Calculated properties

When TeOI2 (space group P21/c, no. 14) (under an applied pressure of 1 GPa) is calculated with HSE06+D3(BJ), the computed minimum vertical band gap is 1.312 eV and the directionally averaged hole effective mass (harmonic mean) is 0.676 mₑ.

When FeRhPdMn (space group I-4m2, no. 119) is calculated with PBEsol, the volume per atom is 13.2 Å3/atom.

We ran GFN1-xTB (tight binding) on Ga6P4SbAs (space group C222, no. 21) and found that its lowest zone-center optical phonon frequency (negative if imaginary) is 57.66 cm^-1.

When MnRhCoGe (space group F-43m) is calculated with r2SCAN, the incompressibility is 196 GPa.

When CoRh (space group P4/nmm, no. 129) is calculated with LDA, the ΔH_f is 0.07 eV per atom.

We ran r2SCAN on Na2Li2TiS2O2 (space group C2/m, no. 12) (under an applied pressure of 4 GPa) and found that its longest O–neighbour distance in the first coordination sphere is 2.072 Å and its volume strain ε_V is -5.951 %.

We ran r2SCAN on Ti2ZrSiGe5 (space group C2, no. 5) and found that its average Zr-site bond length (10 nearest neighbors) is 2.825 Å.

We ran GAM on Cs2AuBi (space group Cmcm, no. 63) (under biaxial strain of +1.5% in the (100) plane) and found that its CBM effective mass is 0.19 mₑ.

We ran LDA on UNiGa5 (space group P4/mmm) (remark: not the ground state) and found that its net magnetic moment μ is 0.07 μB per atom.

When L12 TiPd3 (space group Pm-3m) (-1.2% biaxial strain in the (111) plane) is calculated with mBEEF, the strain energy per atom is 5.821 meV atom⁻¹ and the mean in-plane stress (negative in compression) is -5.176 GPa.

When Fe6AlGe (space group P4/mmm, no. 123) is calculated with LDA, the net magnetic moment μ is 1.65 μB per atom.

When Rh7Au2 (space group P-31m) is calculated with rMS-RPBEl, the DOS near E_F (about ±0.2 eV) is 1.565 states/eV per atom.